Calculated properties

Task: estimate the r²SCAN+rVV10 result for GeSSe (space group I4₁/acd, no. 142).
Answer: bulk modulus 18 GPa

Task: estimate the a learned potential, on slabs that it relaxed and DFT didn't result for Fe₄Sb₂Si (space group I4/mcm, no. 140).
Answer: weighted surface energy ⟨γ⟩ from the Wulff construction (slabs optimised with an ML potential, not with DFT) 1.13 J/m^2, area fraction of the dominant facet family in the Wulff shape (MLIP-relaxed slabs, no DFT relaxation) 41 %, equilibrium morphology flatness from MLFF-optimised slabs without DFT re-optimisation 1, elongation of the Wulff construction from slabs optimized with a machine learning interatomic potential but not with DFT 1.15 and Wulff shape sphericity (MLIP-relaxed slabs, no DFT relaxation) 0.94

Q: What does DFT-PBEsol give for the cesium lanthanum iridium oxide Cs₃LaIrO₆ (space group R3̄c, no. 167)?
A: The largest site-resolved magnetic moment is 0.99 μ_B, the saturation magnetisation μ_0M_s is 0.00 T and the energy change from FM to the most stable non-FM ordering is -40 meV per magnetic atom.

Task: estimate the DFT-r2SCAN result for the (310) surface plane of tungsten iron boride W₂FeB₂ (space group Immm, no. 71).
Answer: surface energy σ 3.4 J/m^2

Task: estimate the DFT-HSE06 result for the barium calcium telluride Ba₅Ca₃Te₈ (space group R3̄m, no. 166).
Answer: calculated E_g 2.2 eV

Q: What does DFT-r2SCAN give for CsKSc8Zr6N16 (space group P2/m)?
A: The bulk modulus is 178 GPa.

Task: estimate the DFT-r2SCAN result for Sr6Bi2Se3 (space group C2/m).
Answer: modulus of elasticity in shear 17 GPa and tensile modulus 41 GPa

Q: What does DFT-r2SCAN give for the strontium thorium hafnium nitride Sr₃ThHf₂N₆ (space group C2/m, no. 12)?
A: The volume per atom is 16 Å^3/atom.

Q: What does DFT-r2SCAN give for the Pa-Ni compound PaNi₅ (space group F4̄3m, no. 216)?
A: The average energy of a set of vacancies is 1.38 eV.

Q: What does DFT-r2SCAN give for the (111) surface of Zr5W3Re4Si6 (space group Amm2)?
A: The surface energy σ is 2.6 J/m^2.

Q: What does DFT-r2SCAN give for the gold scandium oxide AuScO₂ (space group R3̄m, no. 166) (remark: with spin-orbit coupling)?
A: The energy relative to competing phases is 32 meV atom⁻¹.

Task: estimate the DFT-r2SCAN result for interstitial He in NaRhPtSi (space group Cmcm).
Answer: interstitial helium binding energy -1.15 eV, ΔV_rel(He_i) -5.0 Å^3 and net spin moment change of the simulation cell after inserting one helium atom 0.00 μ_B

Q: What does DFT-r2SCAN give for the (0001) surface plane of 2H-S₂W (space group P6₃/mmc, no. 194)?
A: The surface energy σ is 0.0 J/m^2.

Q: What does DFT-r2SCAN give for As₃GeHf₃NbO₁₈ (space group Cm, no. 8)?
A: The density is 5.64 g/cm^3, the energy relative to competing phases is 35 meV atom⁻¹ and the cohesive energy per atom is 5.85 eV per atom.

Q: What does r²SCAN+rVV10 give for S₂SeY₂ (space group Ibca, no. 73)?
A: The volume per atom is 26 Å^3/atom.

Q: What does r²SCAN+rVV10 give for the praseodymium bromide Pr₂Br₅ (space group P2₁/m, no. 11)?
A: The modulus of elasticity in shear is 17 GPa and the tensile modulus is 42 GPa.